{"formula": "hexagonal gallium nitride", "case": "O_N–Fe_Ga pair, charge 0, spin 2, about Cs symmetry, nucleus: Ga with 4 N at 1.90 to 1.96 Å, 3.28 Å from the atom with the most spin", "xc": "DD-PBE0 on HSE06 geometries", "⁶⁹Ga quadrupole coupling constant [MHz]": -14.8, "Voronoi atomic spin population ρ [electrons]": 0.002}
{"formula": "β-gallium oxide", "case": "Li_Ga–Be_Ga pair, charge -2, spin 1/2, on the Ga site with 4 O at a mean 1.84 Å and the Ga site with 6 O at a mean 2.00 Å, about C1 symmetry, nucleus: Ga with 4 O at 1.81 to 1.86 Å, 3.37 Å from the atom with the most spin", "xc": "r2SCAN on HSE06 geometries", "⁶⁹Ga quadrupole coupling constant [MHz]": -19.6, "Voronoi atomic spin population ρ [electrons]": -0.001}